Formula	Space group	Case	Theory	Remark	Result	expt.
delafossite silver indium oxide(11-20) slab	-	8.2 Å film	PBEsol	-	specific surface energy 0.96 J m-2	-
Nb4Co4Sn3Pb	P-43m	neutral Co vacancy, 24-atom cell	PBEsol	doubtful	M_tot per cell 0.348 μB; largest single-site spin moment (m_max) 0.054 μB	-
ZrNb3C4 (zirconium niobium carbide)	R-3m	neutral vacancy on the niobium sublattice (site 1 of 2), 32-atom cell	r2SCAN	-	DOS near EF (about ±0.4 eV) 0.283 states/eV per atom	-
FeSi-type cobalt monosilicide	-	-	B3LYP	-	calculated electronic gap between occupied and empty levels 0.000 eV	-
AlIn2PAs2(010) slab	Cm	4.1 Å film	HSE06@PBE	-	calculated band gap 2.37 eV	-
α′-InAg3	-	substitutional cadmium on the indium site, 1 in 8	LDA	doubtful: it includes the strain energy of another functional's geometry	substitution energy -0.09 eV	-
CoPtSi2 (cobalt platinum silicide)	Pmc21	-	SevenNet-l3i5 (machine-learned potential)	-	ΔHf -0.61 eV atom⁻¹	-
Li3Bi (trilithium bismuthide)	-	thin (0001)-oriented layer, about 8 Å thick, with K for the outermost Li	r2SCAN	-	work function φ 1.84 eV	-
HgSe (mercury(II) selenide)	P3221	substitutional phosphorus on the selenium site, 1 in 12	PBE	doubtful	c 9.875 Å	-
Pb3S2Se	Immm	-	PET-OMAD-S (machine-learned potential)	-	average volume per atom 26.6 Å³ per atom	-
rocksalt barium monosulfide(110) slab	Fm-3m	13.7 Å film	PBEsol	-	ionization potential 3.85 eV	BaS (cubic, Fm-3m): ionisation energy = 4.9 eV (298 K, photoelectric threshold)
Sc2InN3	P-3m1	neutral In-on-Sc antisite (site 3 of 3), 48-atom cell, from the pure elements	PET-OMat-S (machine-learned potential)	-	formation energy 4.56 eV	-